SnAu3Sc4 [R-3m] / r²SCAN / Sc 3d orbital occupancy per atom: 1.9 / occupied Sc 3d band centre relative to E_F: -2.26 eV / Au 5d orbital occupancy per atom: 9.6 / occupied Au 5d band centre relative to E_F: -5.10 eV / Sn 5s orbital occupancy per atom: 1.5 / occupied Sn 5s band centre relative to E_F: -7.87 eV
CdKSb [P4/nmm] / r2SCAN+rVV10 / K 3p orbital occupancy per atom: 6.0 / VBM-referenced center of mass of the occupied K 3p partial DOS: -14.91 eV / Cd 4d orbital occupancy per atom: 10 / VBM-referenced center of mass of the occupied Cd 4d partial DOS: -9.05 eV / Sb 5s orbital occupancy per atom: 1.8 / VBM-referenced center of mass of the occupied Sb 5s partial DOS: -8.98 eV